First-principles data

Sc5AlN6 in C2/m, +1% uniaxial strain along [100] by PBE -> lattice parameter along the a axis 16.47 Å, cell length b 3.142 Å, unit-cell edge length c 5.455 Å, mass per unit volume 4.191 g/cc, average nearest-neighbour interatomic distance 2.202 Å, d_min(N–first shell) 2.161 Å
Ru3NiGe6 in #116 by PBE -> lattice parameter along the a axis 5.772 Å, unit-cell edge length c 9.235 Å
HfIr3Rh3As4 in Amm2, -2% biaxial strain in the (100) plane by PBE -> lattice parameter along the a axis 3.832 Å, cell length b 7.168 Å, unit-cell edge length c 12.55 Å, mass per unit volume 13.13 g/cc, average nearest-neighbour interatomic distance 2.454 Å, d_min(Ir–first shell) 2.369 Å
Au5CuSn6 in #164 by PBEsol -> lattice parameter along the a axis 4.302 Å, unit-cell edge length c 16.29 Å, mass per unit volume 11.20 g/cc, average nearest-neighbour interatomic distance 2.746 Å